Calculated properties

* tetragonal ordered Ca₂IrIn₀.₅Ga₀.₅N in No. 139: DFT-r2SCAN ρ_calc 6.487 g/cm³, mean nearest-neighbour distance 2.402 angstrom, cell length a 7.143 angstrom, length of lattice vector c 7.598 angstrom, average nearest-neighbor distance around In (CN = 8) 3.160 angstrom, average nearest-neighbor distance around Ga (CN = 8) 3.160 angstrom